Computed values

1. hexagonal Y3Zr3RuBi2 intermetallic [P-62m]: r²SCAN+rVV10 electrons per atom (filled shells, Bi 6s) 1.6, band centre from the Fermi level (filled shells, Bi 6s) -11.51 eV, electrons per atom (filled shells, Bi 6p) 3.8, band centre from the Fermi level (filled shells, Bi 6p) -3.15 eV
2. rhombohedral Sc6PoO12 [R-3]: r2SCAN formation energy -3.21 eV per atom
3. tetragonal La2Ni4ZnAs3 (lanthanum nickel zinc arsenide) [P-4m2]: r2SCAN absorption of a small sphere in water (400 to 700 nm) 18 μm²/μm³, absorption of a small sphere in water (700 to 1350 nm) 7.8 μm²/μm³
4. rhombohedral Tl2ScInI6 (thallium scandium indium iodide) [R3]: r²SCAN+rVV10 quadrupole coupling size (In) 32.8 MHz, highest NQR line (In) 5.46 MHz
5. monoclinic BaAmF5 (barium americium fluoride) [C2/c]: r2SCAN cohesive energy 5.35 eV/atom, density 7.02 g/cm³, formation energy with spin-orbit coupling -4.120 eV/atom
6. ZrPd4Al3 [R-3m]: r2SCAN reflectance (450 nm) 42 %, reflectance (550 nm) 48 %, reflectance (633 nm) 52 %, reflectance (650 nm) 54 %
7. orthorhombic Ce3Au6Sn5 intermetallic [Pmmn]: r2SCAN nearest neighbours (Au–Sn) 2.67 Å, nearest neighbours (Au–Au) 2.89 Å, nearest neighbours (Ce–Au) 3.21 Å
8. orthorhombic La2Ga3Si (lanthanum gallium silicide) [Pmm2]: r2SCAN resistivity times mean free path along worst axis 27.5 ×10⁻¹⁶ Ω m²
9. Ba6Mg2In [Fmmm]: r2SCAN site moments (In) -0.10 μB
10. monoclinic Sr3Zn2Al4 intermetallic [C2/m]: r2SCAN permittivity at 633 nm (ε1) -2.8, permittivity at 633 nm (ε2) 19
11. rhombohedral Pr2NiCoO6 (praseodymium nickel cobalt oxide) [R-3]: r²SCAN+U formation energy -2.46 eV per atom
12. orthorhombic La3ZnGa intermetallic [Cmcm]: r2SCAN states at the Fermi level per eV per atom of its element (La 5d) 0.74, states at the Fermi level per eV per atom of its element (La 4f) 0.11, states at the Fermi level per eV per atom of its element (Zn 3d) 0.009, states at the Fermi level per eV per atom of its element (Ga 4s) 0.039, states at the Fermi level per eV per atom of its element (Ga 4p) 0.38